First-principles data

According to r²SCAN, the point defect Ir_Rh in tetragonal RhSn2 (No. 140) (1 in 8) has an a-axis lattice constant of 6.436 Å, a c of 5.714 Å, a mean dopant-site bond length (CN = 10) of 2.815 Å and a relative variation of the volume per atom of 0.113 %.

At the PBEsol level, the (110) surface of Ti5Pd (P4/mmm) (8.2 Å film) shows an E_surf of 1.89 J/m2.

According to PBEsol, rhombohedral AuCuSn2 (No. 148) (remark: without LO-TO splitting) has an ω_max(Γ) of 207 cm-1.

At the r2SCAN+D3(BJ)-ATM level, tetragonal CsKPdH4(100) surface (No. 119) (12.1 Å film) shows a theoretical energy gap of 2.92 eV.

According to SevenNet-l3i5 (machine-learned potential), the (100) surface of RbCuO2 (Cmcm) (4.9 Å film) has an E_surf of 0.16 J/m2.

At the PET-OMat-S (machine-learned potential) level, orthorhombic Mn6Ga5Al (No. 65) shows an atomic volume of 13.4 Å^3/atom.

According to HSE06, the neutral point defect V_Ti (5-fold site) in monoclinic Ti3SiO8 (No. 8) (36-atom cell) has a theoretical HOMO-LUMO gap of 2.090 eV, a total spin magnetic moment of the cell of 2 μB and a largest single-site spin moment (m_max) of 1.495 μB.

According to r²SCAN, an isolated sheet of Nb2Mo3S7Se3 (remark: doubtful) has an ionization potential of 6.07 eV.

At the HSE06 level, tetragonal TiNbRu2(110) surface (No. 123) (6.5 Å film) (remark: doubtful: it includes the strain energy of another functional's geometry) shows an E_surf of 2.57 J/m2.

According to PBEsol, Bi substituting for Sn (site 1 of 2) in Ge3Sn2SiN8 (Pm) (1 in 4) (remark: doubtful: the moment doesn't fit the electron count, so bands are partly filled on this k-mesh) has a total spin magnetic moment of the cell of 0.761 μB and a largest single-site spin moment (m_max) of 0.136 μB.

According to HISS+SOC, trigonal Ta3MoGa2C2(11-20) surface (No. 156) (4.6 Å film) has a workfunction of 3.88 eV.

At the LDA level, the (11-20) surface of RbNaTlBi (R3m) (7.9 Å film) (remark: doubtful: it includes the strain energy of another functional's geometry) shows an E_surf of 0.33 J/m2.